| Formula | System | Theory | Remark | log10(rate/s⁻¹) per free site from the gas at 1 Torr, 400 °C | log10(rate/s⁻¹) per free site from the gas at 1 Torr, 600 °C | log10(rate/s⁻¹) per free site from the gas at 1 Torr, 800 °C | log10(rate/s⁻¹) per free site from the gas at 1 Torr, 1000 °C | log10(k/s⁻¹) from the adsorbed state at 400 °C |
|---|---|---|---|---|---|---|---|---|
| Si(001)-(2×1)-H surface | reaction SnH4(g) + H* → SnH3* + H2(g) (exchange with a surface group; the molecule's Sn atom gives one of its own H atoms to the leaving group, and takes the surface's) at a surface Si atom, surface cell area 2.36 nm² | transition-state theory on rev-vdW-DF2//r²SCAN+rVV10 | not checked against measurements | -7.8 | -4.9 | -2.9 | -1.6 | 0.5 |